First-principles data

Compound  System  Theory  Remark  Electron affinity χ [eV]
ordered W0.5Mo0.5S2  two-dimensional structure  HSE06@PBE  -  3.6
HfPtS2Se2  two-dimensional structure  DFT-PBEsol  doubtful  5.2
Zr3S5Se  two-dimensional structure  DFT-PBEsol  -  5.3
BiInSe3  sheet  DFT-HSE06  doubtful  4.3